Simulation summary

## trigonal MnFe6Ge2 [P-3m1]
r2SCAN meta-GGA results
density: 8.18 g/cm³
energy above competing phases: 71 meV/atom
cohesive energy: 4.35 eV/atom
states at Fermi level: 0.32 per eV per atom

## cubic InI (indium(I) iodide) [Fm-3m]
HSE06 with spin-orbit coupling where it matters, at 300 K results
density-of-states mass of the holes in HSE06: 0.58 mₑ

## Ac2Cu2O5 [Pbam]
r²SCAN+U results
volume: 13.3 Å³/atom

## tetragonal SrTiPd2Sb2 [I-42d]
r2SCAN meta-GGA results
volume: 23.0 Å³/atom

## cubic Ba4ZnGa12Sn4P6(211) slab [I-43m]
r2SCAN meta-GGA results
surface energy: 0.72 J/m2

## orthorhombic CuNbMo2Se6 [Cmc21]
HSE06 hybrid DFT results
calculated least direct gap: 1.10 eV
density: 6.71 g/cm³
energy above competing phases: 5 meV/atom

## monoclinic CsCuPTeSe2 [P21/c]
an optimally tuned hybrid with spin-orbit coupling results
calculated band gap: 2.55 eV

## monoclinic CuBe4O5 [C2]
r²SCAN+U results
shear modulus: 89 GPa
Young's modulus: 233 GPa

## monoclinic GaBO3 (gallium borate) [P21]
HSEsol results
calculated band gap: 6.17 eV

## Y4Si3H4Br4F10 [P-1]
r²SCAN with independent particles and HSE06's gap results
spread of the onset of absorption between polarisations: 2.41 eV
electronic permittivity by independent particles: 3.26
limiting solar efficiency of a film 500 nm thick: 2.8 %
absorption coefficient at 589 nm: 0.00 per μm

## FeCoNi2 [I4/mmm], (111) surface
r2SCAN meta-GGA results
work function: 4.54 eV

## orthorhombic Cs2Pb2O3 [Pnna]
HSE06 hybrid DFT results
calculated band gap: 2.30 eV